First-principles data

| crystal | symmetry | system | method | computed largest energy gap near the Fermi level [eV] | computed HOMO-LUMO gap [eV] | observed |
|---|---|---|---|---|---|---|
| In2Al5AsSb6 | P1 | - | PBE+D3(BJ) | 0.736 | 0.736 | - |
| ZnIn2S4 | Fd-3m | Mg substituting for In, 12.5% Mg | DFT-LDA | 1.417 | 0.000 | undoped ZnIn2S4 (spinel, Fd-3m): band gap 2.4 eV (80 K, photoluminescence and resonant Raman) |
| NaLuS2 (sodium lutetium sulfide) | R-3m | neutral S interstitial (S_i), periodic cell with 28 atoms | DFT (PBEsol) | 2.162 | 2.162 | - |
| FeAlO3 | R32 | - | BLYP | 0.784 | 0.784 | - |
| HfNCl (hafnium nitride chloride) | - | two-dimensional (2D) nanosheet | hybrid DFT (HSE06) | 3.417 | 3.417 | - |
| Mg3ZnO4 | R-3m | - | HSE06+D3(BJ) | 5.444 | 5.444 | - |
| BiSeCl (bismuth selenochloride) | Pnma | neutral Cl vacancy (VCl), periodic cell with 24 atoms | DFT (PBEsol) | 1.021 | 0.000 | - |
| open-framework silicon (Si24) | Cmcm | neutral monovacancy (VSi) (site 3 of 3), periodic cell with 60 atoms | DFT (r2SCAN) | 0.540 | 0.540 | undoped Si (Si24, Cmcm): band gap 1.35 eV (quasi-direct) |
| AgCuHgI4 | P222 | - | DFT (PBE) | 0.801 | 0.570 | - |
| SiSe2 (silicon diselenide) | C2/c | As-for-Se substitution (AsSe), substitution level 1/24 | rev-vdW-DF2 | 0.757 | 0.323 | undoped SiSe2 (phase not stated): band gap 2.4 eV |
| Ge2Si3C5 | P3m1 | - | DFT (PBEsol) | 1.729 | 1.729 | - |
| Ga4Al3Sb7 | Cm | neutral Sb on the Ga site (SbGa) (site 4 of 4), periodic cell with 42 atoms | DFT (PBEsol) | 0.286 | 0.189 | - |
| thenardite (sodium sulphate) | - | - | DFT (PBEsol) | 5.088 | 5.088 | - |
| Mg2CdZnTe4 | Pm | neutral Te-on-Mg antisite (site 1 of 2), 32-atom cell | HSE06@PBE | 1.334 | 1.334 | - |
| Zr3Si3N8 | R3 | - | TPSS | 2.547 | 2.547 | - |
| ZnI2 | - | sheet | DFT-LDA | 2.752 | 2.752 | - |